r2SCAN on HSE06 geometries predicts that N on B's site next to interstitial H in h-BN (P63/mmc) (at the measured lattice, charge -2, spin 1/2, about C1 symmetry, nucleus: N with 1 N at 1.35 Å and 2 B at 1.44 to 1.51 Å, 1.35 Å from the atom with the most spin) has an e²Qq/h (¹⁴N) of 3.67 MHz and an atomic spin population (Voronoi partitioning) of 0.349 electrons.

r2SCAN on HSE06 geometries gives the Pd_Si defect in beta-silicon nitride (charge -3, spin 1/2, about C1 symmetry, nucleus: N with 2 Si at 1.63 to 1.65 Å and 1 Pd at 2.01 Å, 2.01 Å from the atom with the most spin) an e²Qq/h (¹⁴N) of -1.58 MHz and an atomic spin population (Voronoi partitioning) of 0.049 electrons.